| crystal | symmetry | functional | result |
|---|---|---|---|
| Ca-Cu-Ga-Al compound Ca2Cu3GaAl4 | P-4m2 | r²SCAN | ⟨q_Bader⟩(Ca) 1.37 e; ⟨q_Bader⟩(Cu) -1.82 e; ⟨q_Bader⟩(Ga) -1.32 e; ⟨q_Bader⟩(Al) 1.01 e |
| chromium boride CrB4 | Immm | r²SCAN | ⟨q_Bader⟩(Cr) 0.99 e; ⟨q_Bader⟩(B) -0.25 e |